{"formula": "wurtz-stannite CdGeLi2S4", "case": "neutral Li antisite on the Ge site (LiGe), 32 atoms per supercell", "xc": "TASK", "net spin moment of the cell [μB]": 0.998, "largest spin moment on one atom [μB]": 0.242}
{"formula": "Hf2O9Pb3Ti", "sg": "P3m1", "case": "neutral Ti antisite on the Pb site (TiPb) (site 1 of 3), 30 atoms per supercell", "xc": "PBEsol", "net spin moment of the cell [μB]": 2.001, "largest spin moment on one atom [μB]": 1.233}
{"formula": "AtCsMnO6", "sg": "P312", "case": "neutral vacant O site (VO), 27 atoms per supercell", "xc": "r2SCAN", "net spin moment of the cell [μB]": 6.998, "largest spin moment on one atom [μB]": 2.728}
{"formula": "BaCF", "sg": "C2/m", "case": "P on the C site (PC), 1/8 substitution", "xc": "vdW-DF-cx", "net spin moment of the cell [μB]": 1, "largest spin moment on one atom [μB]": 0.184}
{"formula": "gadolinium orthoniobate (GdNbO4)", "sg": "C2/c", "case": "Hf on the Nb site (HfNb), 1/4 substitution", "xc": "PBEsol", "net spin moment of the cell [μB]": 27, "largest spin moment on one atom [μB]": 6.850}
{"formula": "CHf2N4", "sg": "P-3m1", "case": "Bi on the Hf site (BiHf), 1/8 substitution", "xc": "PBEsol", "remark": "doubtful", "net spin moment of the cell [μB]": 0.398, "largest spin moment on one atom [μB]": 0.055}
{"formula": "CsIrO4Rb2", "sg": "I-4m2", "case": "S on the O site (SO), 1/16 substitution", "xc": "HLE16", "net spin moment of the cell [μB]": 7.996, "largest spin moment on one atom [μB]": 0.892}
{"formula": "ordered Ge0.75Si0.25", "sg": "P3m1", "case": "Bi on the Si site (BiSi) (site 1 of 4), 1/12 substitution", "xc": "r2SCAN", "remark": "doubtful", "net spin moment of the cell [μB]": 0.250, "largest spin moment on one atom [μB]": 0.026}
{"formula": "Al3InN6Sc2", "sg": "Pmm2", "case": "Zn on the Al site (ZnAl) (site 3 of 3), 1/12 substitution", "xc": "PBEsol", "remark": "doubtful: the moment doesn't fit the electron count, so bands are partly filled on this k-mesh", "net spin moment of the cell [μB]": 0.623, "largest spin moment on one atom [μB]": 0.096}
{"formula": "Cu3FrS2", "sg": "P-3m1", "case": "neutral O at an interstitial site (O_i), 36 atoms per supercell", "xc": "r2SCAN+D3(BJ)-ATM", "remark": "doubtful: the moment doesn't fit the electron count, so bands are partly filled on this k-mesh", "net spin moment of the cell [μB]": 1.882, "largest spin moment on one atom [μB]": 0.436}
{"formula": "ordered Ta1.5Nb0.5O5", "sg": "P1", "case": "neutral vacant Ta site (VTa) (site 1 of 3), 28 atoms per supercell", "xc": "r2SCAN", "net spin moment of the cell [μB]": 1, "largest spin moment on one atom [μB]": 0.429}
{"formula": "4H-germanium", "case": "Cr on a lattice site (CrGe) (site 2 of 2), 1/32 substitution", "xc": "r2SCAN", "remark": "doubtful: the moment doesn't fit the electron count, so bands are partly filled on this k-mesh", "net spin moment of the cell [μB]": 2.222, "largest spin moment on one atom [μB]": 2.894}
{"formula": "Br3InK", "sg": "P-3", "case": "Sr on the K site (SrK) (9-fold site), 1/8 substitution", "xc": "LDA", "remark": "doubtful: the moment doesn't fit the electron count, so bands are partly filled on this k-mesh", "net spin moment of the cell [μB]": 0.775, "largest spin moment on one atom [μB]": 0.153}
{"formula": "Mo2SSe2Te", "sg": "P3m1", "case": "Cl substituting for Se (site 1 of 2), 25% Cl", "xc": "rMGGAC", "net spin moment of the cell [μB]": 1.02, "largest spin moment on one atom [μB]": 0.911}
{"formula": "Mo2VReTe8", "sg": "Imm2", "case": "neutral Te vacancy (site 4 of 4), 24-atom cell", "xc": "SCAN+rVV10", "remark": "doubtful: the moment doesn't fit the electron count, so bands are partly filled on this k-mesh", "net spin moment of the cell [μB]": 1.498, "largest spin moment on one atom [μB]": 1.680}
{"formula": "K2TaNbO6", "sg": "Cm", "case": "neutral K vacancy (site 1 of 2), 30-atom cell", "xc": "HSE06", "remark": "doubtful", "net spin moment of the cell [μB]": 1}